DFT results

We ran RPBE at r²SCAN's lattice on the complex formed by a N substitutional on O and a H interstitial in cassiterite (SnO2) (charge 0, Cs symmetry) and found that its bond length H-N (at the defect) is 1.030 Å and its distance H···O (to the nearest acceptor that the defect's H faces) is 2.029 Å.